Calculated properties

The 90 O atoms in a-GaZnO (Ga:Zn = 1:1) (defect-free, melt-quenched sample 3) was studied in r2SCAN meta-GGA (remark: not checked against measurements; a learned potential made the glass), where its average initial-state O 1s binding energy shift of the 31 atoms bonded to 2 Ga and 1 Zn, relative to the average over all O atoms equals -0.09 eV, its average initial-state O 1s binding energy shift of the 11 atoms bonded to 2 Ga and 2 Zn, relative to the average over all O atoms equals 0.31 eV, its average initial-state chemical shift in O 1s binding energy for the 8 sites that are 3-fold coordinated by gallium, referenced to the mean over all oxygen sites equals 0.51 eV, its average initial-state O 1s binding energy shift of the 4 atoms bonded to 3 Ga and 1 Zn, relative to the average over all O atoms equals 0.49 eV, its average initial-state O 1s binding energy shift of the 22 atoms bonded to 1 Ga and 2 Zn, relative to the average over all O atoms equals -0.35 eV and its average initial-state O 1s binding energy shift of the 10 atoms bonded to 1 Ga and 3 Zn, relative to the average over all O atoms equals 0.22 eV.
Within r2SCAN meta-GGA, the 15 O atoms (those within 4 Å of the defect) at an O vacancy with one H 2.6 Å away (charge -1; as H on metal; the missing O was bonded to 1 Ga and 2 Zn; the metals nearest to the vacant site are Zn at 1.4 Å, Zn at 1.5 Å, Zn at 1.8 Å, Ga at 2.5 Å and Zn at 2.9 Å) in a-GaZnO (Ga:Zn = 1:5) (remark: not checked against measurements; a learned potential made the glass; it may ionize in a larger cell; metals trap two of the electrons, and in HSE06 such forms are almost never as stable as charge +1; without the cell's charged background, about 0.2 eV higher per unit of positive charge) is found to have an initial-state contribution to the mean oxygen 1s binding-energy shift from the same atoms in the absence of the defect of -0.01 eV.